DFT results

1. Y2ScAlO6 (R3): r2SCAN meta-GGA hole conductivity effective mass (directional harmonic mean) 1.148 m0
2. Co2NiPd (Pmmm, No. 47): SevenNet-0 (machine-learned potential) frequency of the lowest Γ-point optical mode (negative values denote imaginary frequencies) 96.74 cm-1
3. AsIn2N (R3m, No. 160): r2SCAN meta-GGA density of electronic states g(E) within roughly 0.4 eV on either side of the Fermi level 0.146 states/eV per atom
4. AsBrCd2 (P3m1, No. 156): DFT (PBE) unit-cell edge length a 4.531 angstrom, cell length c 7.445 angstrom, density 4.763 g/cm3, mean NN distance 2.673 angstrom, shortest interatomic distance 2.566 angstrom
5. L11 CoPt (R-3m, No. 166), (11-20)-oriented surface, 6.8 Å thick: DFT (PBE) mean NN distance 2.535 angstrom, vertical distance between the film's topmost and bottommost nuclei 5.322 angstrom, shortest interatomic distance 2.425 angstrom
6. GeN4O2Si3 (P1, No. 1): PBE+D3(BJ) (remark: doubtful: it includes the strain energy of another functional's geometry) formation energy referenced to the Cmc21 phases of Si2N2O and Ge2N2O 2.100 meV atom⁻¹
7. AlCu2InO4 (C2/m, No. 12), (010)-oriented surface, 7.6 Å thick: DFT (PBE) valence band maximum below the vacuum level 4.54 eV
8. NbSeTe (P63mc, No. 186), sheet, thickness of 2 layers: DFT-LDA (remark: doubtful) electron work function 5.31 eV
9. WZ gallium arsenide, (11-20)-oriented surface, 8.0 Å thick: DFT (PBEsol) calculated E_g (direct) 1.547 eV [experiment: bulk GaAs (F-43m): band gap 1.42 eV (298 K, direct)]
10. GeSi7 (P-43m, No. 215): r2SCAN meta-GGA density 2.723 g/cm3, mean NN distance 2.367 angstrom, unit-cell edge length a 5.476 angstrom, average distance between Si and its 4 nearest neighbours 2.368 angstrom, average distance between Ge and its 4 nearest neighbours 2.396 angstrom
11. vanadium-gallium (Cmmm, No. 65), (010)-oriented surface, 4.2 Å thick: DFT (PBE) density of electronic states g(E) within roughly 0.2 eV on either side of the Fermi level 1.111 states/eV per atom
12. Ba2O6SnTi (Fm-3m, No. 225): HSE03 calculated band gap 4.56 eV
13. rocksalt rubidium bromide, (110)-oriented surface, 9.7 Å thick: DFT (PBEsol) valence band maximum below the vacuum level 5.52 eV
14. TiNb5CrWC4 (Pm): DFT (PBE) (remark: doubtful: it includes the strain energy of another functional's geometry) heat of formation -0.46 eV atom⁻¹
15. Ag2GeS3 (Cmc21, No. 36), (100)-oriented surface, 11.7 Å thick: PET-MAD-S 1.6 (machine-learned potential) surface energy σ 0.17 J/m2
16. silicon phosphide, sheet: PBEsol+D3 conduction band minimum below the vacuum level 4.08 eV
17. HSn3, sheet: DFT (PBE) electron work function 4.66 eV
18. Fe3Mo3N (Fd-3m, No. 227), neutral native Mo interstitial, supercell size: 28 atoms, reference: pure elements: r2SCAN+rVV10 (remark: not the ground state; doubtful: it includes the strain energy of another functional's geometry) defect formation energy 5.30 eV
19. GaK3O3 (C2/m, No. 12): DFT (PBEsol) unit-cell edge length a 7.069 angstrom, lattice parameter b 11.02 angstrom, cell length c 6.435 angstrom
20. zincblende magnesium sulfide: HSE06 hybrid DFT calculated band gap 4.45 eV
21. CuAu-type copper indium diselenide, substitutional Pb on the In site, 1 of 8 replaced: r2SCAN+rVV10 (remark: doubtful: it includes the strain energy of another functional's geometry) substitution energy E_sub 1.25 eV
22. CuPt-ordered AsIn2Sb: DFT (PBEsol) unit-cell edge length a 4.459 angstrom, cell length c 21.88 angstrom
23. Pt3S2Se4 (R3, No. 146), sheet, 1-layer slab: optB88-vdW heat of formation -0.31 eV atom⁻¹
24. MoP3TaW (Amm2, No. 38): r2SCAN+rVV10 density of electronic states g(E) within roughly 0.4 eV on either side of the Fermi level 0.390 states/eV per atom